{"formula": "amorphous In-Ga-Zn oxide (In:Ga:Zn = 2:3:1)", "case": "In atom (neighbours O at 2.13, 2.16, 2.18, 2.19, 2.26 and 2.26 Å; nearest metal Zn at 2.86 Å; 2.67 Å from the defect) at interstitial H (charge +1; as a hydroxyl; nearest metals Ga at 2.6 Å, Zn at 2.6 Å, In at 2.7 Å, In at 2.7 Å and In at 2.7 Å)", "xc": "LAK ΔSCF on r²SCAN geometries", "remark": "not checked against measurements; a learned potential made the glass; the structure isn't a minimum in HSE06; includes a lasting rearrangement of the glass; without the cell's charged background, about 0.2 eV higher per unit of positive charge", "ΔBE(In 3d) relative to the In mean in the defect-free film [eV]": 0.04}
{"formula": "a-InGaO (In:Ga = 1:2)", "case": "In atom (with a share of the trapped electrons; neighbours O at 2.10, 2.10 and 2.19 Å; nearest metal Ga at 2.67 Å; 1.67 Å from the defect) at an O vacancy (charge 0; the missing O was bonded to 1 In and 2 Ga; nearest metals In at 1.7 Å, Ga at 1.8 Å, Ga at 2.8 Å, Ga at 3.1 Å and In at 3.3 Å)", "xc": "HSE06 ΔSCF on r²SCAN geometries", "remark": "not checked against measurements; a learned potential made the glass; includes a lasting rearrangement of the glass", "ΔBE(In 3d) relative to the In mean in the defect-free film [eV]": -0.01}
{"formula": "a-InGaZnO (In:Ga:Zn = 10:1:1)", "case": "In atom (with a share of the trapped electrons; neighbours O at 2.15, 2.21, 2.27, 2.36 and 2.36 Å; nearest metal In at 2.74 Å; 2.72 Å from the defect) at interstitial H (charge -1; as a hydroxyl; nearest metals Ga at 2.4 Å, In at 2.6 Å, In at 2.7 Å, In at 2.7 Å and In at 3.2 Å)", "xc": "r²SCAN ΔSCF", "remark": "not checked against measurements; a learned potential made the glass; metals trap two of the electrons, and in HSE06 such forms are almost never as stable as charge +1; includes a lasting rearrangement of the glass; without the cell's charged background, about 0.2 eV higher per unit of positive charge", "ΔBE(In 3d) relative to the In mean in the defect-free film [eV]": 0.00}
{"formula": "amorphous InGaZnO4 (cooled at 3 K/ps)", "case": "In atom (neighbours O at 2.04, 2.05, 2.09, 2.17 and 2.24 Å; nearest metal Ga at 3.06 Å; 2.64 Å from the defect) at interstitial H (charge +1; as a hydroxyl; nearest metals Ga at 2.4 Å, Zn at 2.5 Å, In at 2.6 Å, In at 3.1 Å and Zn at 3.1 Å)", "xc": "LAK ΔSCF on r²SCAN geometries", "remark": "not checked against measurements; a learned potential made the glass; without the cell's charged background, about 0.2 eV higher per unit of positive charge", "ΔBE(In 3d) relative to the In mean in the defect-free film [eV]": 0.00}
{"formula": "amorphous In-Zn oxide (In:Zn = 2:1)", "case": "In atom (with a share of the trapped electrons; neighbours O at 2.14, 2.16 and 2.16 Å; H at 2.01 Å; nearest metal Zn at 2.76 Å; 1.71 Å from the defect) at an O vacancy holding one H (charge -1; as H on metal; the missing O was bonded to 4 In; nearest metals In at 1.7 Å, In at 2.4 Å, In at 2.5 Å, In at 2.5 Å and Zn at 2.8 Å)", "xc": "LAK ΔSCF on r²SCAN geometries", "remark": "not checked against measurements; a learned potential made the glass; it may ionize in a larger cell; metals trap two of the electrons, and in HSE06 such forms are almost never as stable as charge +1; includes a lasting rearrangement of the glass; without the cell's charged background, about 0.2 eV higher per unit of positive charge", "ΔBE(In 3d) relative to the In mean in the defect-free film [eV]": -0.41}
{"formula": "a-InGaZnO (In:Ga:Zn = 1:1:4)", "case": "In atom (neighbours O at 2.08, 2.09, 2.12, 2.14 and 2.22 Å; nearest metal Zn at 2.96 Å), defect-free, quenched sample 5", "xc": "HSE06 ΔSCF on r²SCAN geometries", "remark": "not checked against measurements; a learned potential made the glass", "ΔBE(In 3d) relative to the In mean in the defect-free film [eV]": -0.04}
{"formula": "a-Al2O3/a-In3GaZn2O8 stack", "case": "In atom (bonded to 5 O at 2.07 to 2.44 Å; 5.2 Å from the defect's centre; 0.6 Å into the amorphous Al2O3 from the interface) at an O vacancy with added H (charge +3; 0.9 Å into the amorphous In3GaZn2O8 from the interface) in a stack", "xc": "r²SCAN ΔSCF on HSE06 geometries", "remark": "atoms' shifts narrowly missed their lab check; one small model of the interface; includes a wider rearrangement of the stack; atoms move off their sites; the passivant doesn't stay bonded at the defect; includes this model's interface dipole", "In 3d CLS vs. mean BE inside defect-free a-In3GaZn2O8 [eV]": 1.39}
{"formula": "amorphous HfO2 on amorphous In2O3", "case": "In atom (bonded to 5 O at 2.03 to 2.50 Å; 2.4 Å from the defect's centre; 3.1 Å into the amorphous In2O3 from the interface) at an O vacancy (charge 0; 1.3 Å into the amorphous In2O3 from the interface) in a stack", "xc": "HSE06 ΔSCF", "remark": "atoms' shifts narrowly missed their lab check; one small model of the interface", "EB(In 3d, with defect) − EB(In 3d, same atom without defect) [eV]": -0.02}
{"formula": "amorphous In-Ga-Zn oxide (In:Ga:Zn = 2:1:1)", "case": "In atom (neighbours O at 2.06, 2.08, 2.12, 2.12 and 2.39 Å; nearest metal In at 3.10 Å; 2.15 Å from the defect) at an O vacancy (charge +2; the missing O was bonded to 3 In and 1 Ga; nearest metals In at 2.2 Å, In at 2.3 Å, Ga at 2.4 Å, In at 2.5 Å and In at 3.3 Å)", "xc": "LAK ΔSCF on r²SCAN geometries", "remark": "not checked against measurements; a learned potential made the glass; without the cell's charged background, about 0.2 eV higher per unit of positive charge", "ΔBE(In 3d) relative to the In mean in the defect-free film [eV]": 0.62}
{"formula": "a-InGaZnO (In:Ga:Zn = 3:1:1)", "case": "In atom (with a share of the trapped electrons; neighbours O at 2.09, 2.10 and 2.11 Å; nearest metal In at 2.74 Å; 1.82 Å from the defect) at an O vacancy (charge 0; the missing O was bonded to 3 In and 1 Zn; nearest metals In at 1.8 Å, In at 2.1 Å, Zn at 2.4 Å, In at 2.4 Å and Ga at 2.9 Å)", "xc": "HSE06 ΔSCF on r²SCAN geometries", "remark": "not checked against measurements; a learned potential made the glass", "ΔBE(In 3d) relative to the In mean in the defect-free film [eV]": -0.06}
{"formula": "a-InGaZnO (In:Ga:Zn = 2:1:3)", "case": "In atom (with a share of the trapped electrons; neighbours O at 2.08, 2.22, 2.26, 2.45 and 2.46 Å; nearest metal Zn at 2.58 Å; 4.91 Å from the defect) at interstitial H (charge -1; as a hydroxyl; nearest metals Zn at 2.4 Å, Ga at 2.4 Å, Zn at 2.4 Å, Zn at 2.7 Å and Ga at 3.1 Å)", "xc": "LAK ΔSCF on r²SCAN geometries", "remark": "not checked against measurements; a learned potential made the glass; it may ionize in a larger cell; metals trap two of the electrons, and in HSE06 such forms are almost never as stable as charge +1; without the cell's charged background, about 0.2 eV higher per unit of positive charge", "ΔBE(In 3d) relative to the In mean in the defect-free film [eV]": -1.07}
{"formula": "a-InGaZnO (In:Ga:Zn = 5:1:3)", "case": "In atom (neighbours O at 2.18, 2.18, 2.19, 2.21, 2.28 and 2.36 Å; nearest metal In at 3.17 Å), defect-free, quenched sample 6", "xc": "HSE06 ΔSCF on r²SCAN geometries", "remark": "not checked against measurements; a learned potential made the glass", "ΔBE(In 3d) relative to the In mean in the defect-free film [eV]": 0.08}